Simulation summary

When NiMnSb (F-43m) is measured, the ordered moment is 3.85 μB (half-Heusler, for Mn, spin moment only, XMCD sum rules). half-Heusler NiMnSb in F-43m was studied in DFT-PBEsol, where its density of states within about 0.4 eV of the Fermi energy equals 0.289 states/eV per atom and its largest single-site spin moment (m_max) equals 3.542 μ_B.

Hf3NbN4 in No. 12 was studied in DFT-PBE, where its density of states within about 0.4 eV of the Fermi energy equals 0.323 states/eV per atom.

Within DFT-PBEsol, a Pd atom occupying a Ru lattice site (next to 8 Al and 2 Co) in Ru2CoCuAl8 in No. 123 (1 in 8) is found to have a density of states within about 0.4 eV of the Fermi energy of 0.400 states/eV per atom.

Within DFT-PBEsol, a neutral vacancy on the C sublattice (next to 1 Nb and 3 Si) in NbSiC2 in No. 160 (28-atom cell) is found to have a density of states within about 0.4 eV of the Fermi energy of 0.406 states/eV per atom.

MgZnSe2 in P4/mmm was studied in DFT-PBEsol (remark: doubtful), where its density of states within about 0.4 eV of the Fermi energy equals 0.131 states/eV per atom.

A Ga atom occupying a Sn lattice site (next to 4 C) in ordered Sn1.5Ge0.5C in No. 186 (5.56% Ga) was studied in r²SCAN+rVV10, where its density of states within about 0.4 eV of the Fermi energy equals 0.137 states/eV per atom.

Within rev-vdW-DF2, InSn in No. 119 is found to have a density of states within about 0.4 eV of the Fermi energy of 0.526 states/eV per atom.

A neutral Co-on-Hf antisite defect in HfCo2 in No. 227 (24-atom cell) was studied in DFT-PBEsol (remark: doubtful), where its density of states within about 0.4 eV of the Fermi energy equals 1.350 states/eV per atom and its total magnetic moment per cell equals 9.925 μ_B.

Within rVV10, ordered Zr0.5Hf0.5Br2Cl in No. 12 is found to have a density of states within about 0.4 eV of the Fermi energy of 0.311 states/eV per atom.

Ti2CN in No. 164 was studied in DFT-PBEsol, where its density of states within about 0.4 eV of the Fermi energy equals 0.418 states/eV per atom.

A Pd atom occupying a Co lattice site in fluorite-type CoSi2 (25% Pd) was studied in TPSS, where its density of states within about 0.4 eV of the Fermi energy equals 0.329 states/eV per atom.

A Se atom occupying a N lattice site (next to 3 Hf and 3 Zr) in Hf2Zr2CN3 in No. 160 (1 in 12) was studied in DFT-PBE, where its density of states within about 0.4 eV of the Fermi energy equals 0.288 states/eV per atom.

Within DFT-PBEsol, Al substituting for Co in HfCoNiSi2 in C2/m (1 in 6) is found to have a density of states within about 0.4 eV of the Fermi energy of 0.547 states/eV per atom.

A Br atom occupying a S lattice site in a sheet of TaS2 (under +1% of biaxial strain in its plane, 1 in 24) was studied in DFT-PBE, where its density of states within about 0.4 eV of the Fermi energy equals 0.537 states/eV per atom.

Within DFT-PBEsol, Mo4GaSe4S4 in Cm (remark: doubtful) is found to have a density of states within about 0.4 eV of the Fermi energy of 0.331 states/eV per atom and an electron spin polarization in an energy window around EF of -17.12 %.

A neutral Nb interstitial in PdTaNbS6 in No. 8 (27-atom cell) was studied in rev-vdW-DF2, where its density of states within about 0.4 eV of the Fermi energy equals 0.309 states/eV per atom.

A neutral vacancy on the Se sublattice (site 2 of 8) in ordered Ta0.25Nb0.75Se2 in No. 156 (36-atom cell) was studied in PBE+D3(BJ) (remark: doubtful), where its density of states within about 0.4 eV of the Fermi energy equals 0.665 states/eV per atom.

Within DFT-PBEsol, a neutral Si vacancy (10-fold site) in TiNiSi4 in R-3m (24-atom cell) is found to have a density of states within about 0.4 eV of the Fermi energy of 0.353 states/eV per atom.

ordered HfSi0.5Ge0.5 in No. 47 was studied in DFT-PBEsol, where its density of states within about 0.4 eV of the Fermi energy equals 0.472 states/eV per atom.

Within optB86b-vdW, a neutral Co-on-Pd antisite defect in Fe4Co3Pd in No. 229 (32-atom cell) is found to have a density of states within about 0.4 eV of the Fermi energy of 0.927 states/eV per atom, an electron spin polarization in an energy window around EF of -65.01 %, a total magnetic moment per cell of 66.77 μ_B and a largest single-site spin moment (m_max) of 2.692 μ_B.

Within PW91, LiFe6Ge4 in R-3m is found to have a density of states within about 0.4 eV of the Fermi energy of 0.785 states/eV per atom, an electron spin polarization in an energy window around EF of -52.46 % and a largest single-site spin moment (m_max) of 1.566 μ_B.

Zn3Pb in No. 221 was studied in RPBE, where its density of states within about 0.4 eV of the Fermi energy equals 0.406 states/eV per atom, its modulus of rigidity (Hill average) equals 13.23 GPa, its Hill-averaged Young's modulus equals 36.59 GPa, its νH equals 0.383, its isotropic aggregate VP equals 2.902 km s⁻¹ and its transverse wave speed cT in a polycrystalline solid equals 1.263 km s⁻¹.

Within DFT (LDA), ordered Zr0.5Ti0.5SSe in No. 164 is found to have a density of states within about 0.4 eV of the Fermi energy of 0.210 states/eV per atom.

Al substituting for Ga in Li3Ga2 in R-3m (1 in 14) was studied in DFT-PBEsol, where its density of states within about 0.4 eV of the Fermi energy equals 0.180 states/eV per atom.

Within WC, fcc Pd (remark: doubtful) is found to have a density of states within about 0.4 eV of the Fermi energy of 1.683 states/eV per atom.

A Ga atom occupying a Si lattice site (next to 1 Mo, 5 Si and 4 W) in W2MoSi6 in No. 69 (1 in 18) was studied in DFT-PBEsol (remark: doubtful), where its density of states within about 0.4 eV of the Fermi energy equals 0.168 states/eV per atom.

A Mo atom occupying a Ti lattice site (site 1 of 3) in Ti3NbCN3 in No. 160 (1 in 12) was studied in DFT (r2SCAN), where its density of states within about 0.4 eV of the Fermi energy equals 0.342 states/eV per atom.

Within DFT-PBE, a neutral N vacancy (site 4 of 4) in CrMoN2 in P3m1 (32-atom cell) is found to have a density of states within about 0.4 eV of the Fermi energy of 0.550 states/eV per atom.

Within DFT-PBEsol, a B atom occupying a N lattice site in Fe3N in No. 182 (25% B) is found to have a density of states within about 0.4 eV of the Fermi energy of 0.849 states/eV per atom, an electron spin polarization in an energy window around EF of -33.28 %, a total magnetic moment per cell of 24.5 μ_B and a largest single-site spin moment (m_max) of 2.103 μ_B.

Within r²SCAN+rVV10, a neutral Nb interstitial in NbWTe4 in P-6m2 (24-atom cell) is found to have a density of states within about 0.4 eV of the Fermi energy of 0.440 states/eV per atom.

Within rev-vdW-DF2, a Zr atom occupying a Hf lattice site (next to 2 C and 4 N) in Hf4CN3 in No. 65 (6.25% Zr) is found to have a density of states within about 0.4 eV of the Fermi energy of 0.264 states/eV per atom.

Sn2Si4C5Ge in No. 8 was studied in RPBE, where its density of states within about 0.4 eV of the Fermi energy equals 0.106 states/eV per atom.